r2SCAN run on (010) RbSbF3Br surface (P-1), film 20.4 angstroms in thickness finished: theoretical bandgap = 4.2 eV